Calculations on Mg2InNbO6 [R3] with r2SCAN+rVV10 yield an energy above the convex hull of competing phases of 25 meV atom⁻¹.
With r2SCAN, we obtain for orthorhombic SrCaSiS4 [No. 62] an energy above the convex hull of competing phases of 3 meV atom⁻¹.
With r2SCAN+rVV10, we obtain for rhombohedral Na3YCl6 [No. 148] an energy above the convex hull of competing phases of 15 meV atom⁻¹.
Calculations on monoclinic AlSi38BC38N2 [No. 6] with r2SCAN yield an energy above the convex hull of competing phases of 33 meV atom⁻¹.
Calculations on Ca3AlP3 [Cmce] with r2SCAN yield an energy above the convex hull of competing phases of 23 meV atom⁻¹.
Calculations on tetragonal NiThN2 [No. 140] with r2SCAN yield an energy above the convex hull of competing phases of 11 meV atom⁻¹ and a density of states at the Fermi energy of 0.23 per eV per atom.
With r2SCAN, we obtain for hexagonal NaScO2 [No. 194] an energy above the convex hull of competing phases of 18 meV atom⁻¹.
Calculations on tetragonal TiCuAl3 [No. 123] with r2SCAN yield an energy above the convex hull of competing phases of 28 meV atom⁻¹.
With r2SCAN, we obtain for monoclinic Li7Mg2Ga7O16 [No. 10] an energy above the convex hull of competing phases of 30 meV atom⁻¹ and an E_coh per atom of 4.75 eV per atom.
Calculations on trigonal Re2Pd2Ag [No. 164] with r2SCAN yield an energy above the convex hull of competing phases of 44 meV atom⁻¹ and a density of states at the Fermi energy of 0.76 per eV per atom.
Calculations on tetragonal Hf2P3S [No. 129] with r2SCAN+rVV10 yield an energy above the convex hull of competing phases of 65 meV atom⁻¹ and a density of states at the Fermi energy of 0.23 per eV per atom.
Calculations on orthorhombic ScOF [No. 43] with r2SCAN yield an energy above the convex hull of competing phases of 18 meV atom⁻¹.
Calculations on cubic LiLu2Pt [No. 225] with r2SCAN yield an energy above the convex hull of competing phases of 28 meV atom⁻¹ and a density of states at the Fermi energy of 0.82 per eV per atom.
With r2SCAN+U, we obtain for trigonal BiMn2O6 [No. 162] an energy above the convex hull of competing phases of 5 meV atom⁻¹.
With vdW-DF-cx, we obtain for rhombohedral Be4TeSe3 [No. 160] an energy above the convex hull of competing phases of 35 meV atom⁻¹.
Calculations on monoclinic LiBe4AlN4 [No. 10] with r2SCAN yield an energy above the convex hull of competing phases of 28 meV atom⁻¹.
With r2SCAN, we obtain for monoclinic CaCeBi2O6 [No. 6] an energy above the convex hull of competing phases of 69 meV atom⁻¹.
Calculations on hexagonal Li3BiS4 [No. 194] with r2SCAN+rVV10 yield an energy above the convex hull of competing phases of 27 meV atom⁻¹.
With r2SCAN+rVV10, we obtain for orthorhombic Sr2SnP2 [No. 62] an energy above the convex hull of competing phases of 81 meV atom⁻¹.
Calculations on rhombohedral Ba3AlSnF5 [No. 166] with r2SCAN yield an energy above the convex hull of competing phases of 38 meV atom⁻¹.
With r2SCAN, we obtain for rhombohedral La3Fe2H15 [No. 160] an energy above the convex hull of competing phases of 2 meV atom⁻¹.
With r2SCAN+rVV10, we obtain for hexagonal BSe [No. 186] an energy above the convex hull of competing phases of -97 meV atom⁻¹.
With r2SCAN, we obtain for trigonal MgTiW3N6 [No. 162] an energy above the convex hull of competing phases of -29 meV atom⁻¹ and a density of states at the Fermi energy of 0.13 per eV per atom.
Calculations on tetragonal PrNiGe [No. 129] with r2SCAN yield an energy above the convex hull of competing phases of 43 meV atom⁻¹ and a density of states at the Fermi energy of 0.81 per eV per atom.